{"formula": "MnCa2I6", "case": "copper at the manganese position (Cu_Mn) in a sheet, 1 in 4", "xc": "r²SCAN+rVV10", "work function φ [eV]": 6.15}
{"formula": "NiZr4P (101) surface", "sg": "P4/mcc, tetragonal", "case": "6.1 Å film", "xc": "r²SCAN", "work function φ [eV]": 3.43}
{"formula": "Zn3Cu2Ag (110) surface", "sg": "P4/mmm, tetragonal", "case": "6.0 Å film", "xc": "N12", "work function φ [eV]": 4.16}
{"formula": "YLaP2 (11-20) surface", "sg": "R-3m, rhombohedral", "case": "10.2 Å film", "xc": "DFT-LDA", "work function φ [eV]": 3.77}
{"formula": "silver(II,III) oxide (Ag3O4)", "sg": "P21/c, monoclinic", "case": "(010) surface, 4.6 Å film", "xc": "r²SCAN", "work function φ [eV]": 6.46}
{"formula": "In4AuSb (11-20) surface", "sg": "R-3m, rhombohedral", "case": "4.6 Å film", "xc": "HSE", "remark": "doubtful", "work function φ [eV]": 4.21}
{"formula": "NiPt2Co", "case": "slab cut parallel to the (100) plane, about 9 Å thick ({110} on the underlying tetragonal axes)", "xc": "HSE", "work function φ [eV]": 4.80}
{"formula": "aluminium arsenate (AlAsO4)", "sg": "Cmmm, orthorhombic", "case": "(100) surface, 12.0 Å film", "xc": "vdW-DF-cx", "work function φ [eV]": 7.84}
{"formula": "Pt2CoRh6 (100) surface", "sg": "C2/m, monoclinic", "case": "5.4 Å film", "xc": "r²SCAN", "work function φ [eV]": 4.71}
{"formula": "MoW4Nb3 (110) surface", "sg": "P4mm, tetragonal", "case": "9.0 Å film", "xc": "HSEsol", "work function φ [eV]": 4.75}
{"formula": "ZrAu2", "sg": "I4/mmm", "case": "(100) surface, 8.9 Å film", "xc": "HISS", "work function φ [eV]": 4.05}
{"formula": "Ta4AlSi", "sg": "I422", "case": "(100) surface, 9.3 Å film", "xc": "GGA-PBEsol", "work function φ [eV]": 3.89}
{"formula": "ThCr2Si2-type Ru2BaAs2 (101) surface", "sg": "I4/mmm, tetragonal", "case": "7.8 Å film", "xc": "vdW-DF", "work function φ [eV]": 3.82}
{"formula": "BiSc2Se (10-10) surface", "sg": "R-3m, rhombohedral", "case": "6.9 Å film", "xc": "r²SCAN", "work function φ [eV]": 3.96}
{"formula": "Au5Hf3 (110) surface", "sg": "P4/mmm, tetragonal", "case": "4.9 Å film", "xc": "GGA-PBEsol", "work function φ [eV]": 4.38}
{"formula": "RuPS (001) surface", "sg": "P21/c, monoclinic", "case": "5.4 Å film", "xc": "GGA-PBEsol", "work function φ [eV]": 5.13}
{"formula": "Pd3Ti3Ge2Si (10-10) surface", "sg": "P-62m, hexagonal", "case": "22.6 Å film", "xc": "HSEsol", "work function φ [eV]": 3.70}
{"formula": "Hf2Zr2CN", "sg": "Cmmm", "case": "(100) surface, 15.1 Å film", "xc": "r²SCAN", "work function φ [eV]": 3.43}
{"formula": "Al6OsReU4 (10-10) surface", "sg": "P-3m1, trigonal", "case": "13.6 Å film", "xc": "GGA-PBEsol", "work function φ [eV]": 3.73}
{"formula": "CoCdOS", "case": "slab cut parallel to the (100) plane, about 11 Å thick (on the ordered crystal's own axes), with Pb for the outermost Cd", "xc": "GGA-PBEsol", "remark": "doubtful: the cells may differ in a second way, such as a distortion that only some of them made, so their differences needn't come from the stated change", "work function φ [eV]": 4.48}
{"formula": "ZnAu2Sc (110) surface", "sg": "Fm-3m, cubic", "case": "6.9 Å film", "xc": "HSE", "remark": "doubtful", "work function φ [eV]": 3.93}
{"formula": "Ga2Au3Pd3 (10-10) surface", "sg": "P-62m, hexagonal", "case": "6.1 Å film", "xc": "HSE", "remark": "doubtful: the k-mesh, or the interpolation on it, may be too coarse", "work function φ [eV]": 4.83}
{"formula": "antimony(III) sulfide (Sb2S3)", "case": "neutral sulfur-on-antimony antisite (S_Sb) (site 2 of 2) in a sheet, 30-atom cell", "xc": "SOGGA", "remark": "doubtful", "work function φ [eV]": 4.39}
{"formula": "Sb4Se3Te3", "case": "neutral Sb vacancy (site 2 of 4) in a sheet, 20-atom cell", "xc": "r²SCAN", "remark": "doubtful", "work function φ [eV]": 4.62}
{"formula": "AgW7 (100) surface", "sg": "Cmmm, orthorhombic", "case": "7.9 Å film", "xc": "GGA-PBEsol", "work function φ [eV]": 4.32}
{"formula": "Ru4CoAl5", "sg": "P4/mmm", "case": "(110) surface, 4.2 Å film", "xc": "r²SCAN+rVV10", "work function φ [eV]": 4.76}
{"formula": "Al4Ni2CoIr (100) surface", "sg": "I4mm, tetragonal", "case": "10.0 Å film", "xc": "GGA-PBEsol", "work function φ [eV]": 4.93}
{"formula": "ordered AgTe1.5S0.5 (010) surface", "sg": "Cc, monoclinic", "case": "18.1 Å film", "xc": "GGA-PBEsol", "work function φ [eV]": 4.28}
{"formula": "HfPd4Zn5", "sg": "P4/mmm", "case": "(101) surface, 12.1 Å film", "xc": "r²SCAN+SOC", "work function φ [eV]": 4.27}
{"formula": "In3Pt2", "case": "slab cut parallel to the (0001) plane, about 11 Å thick", "xc": "DFT-LDA", "work function φ [eV]": 4.30}
{"formula": "PtAg2", "sg": "P-3m1", "case": "(10-11) surface, 11.4 Å film", "xc": "DFT-LDA", "work function φ [eV]": 4.89}
{"formula": "NiSbO2", "sg": "C2221", "case": "(010) surface, 8.4 Å film", "xc": "r²SCAN", "remark": "doubtful", "work function φ [eV]": 4.19}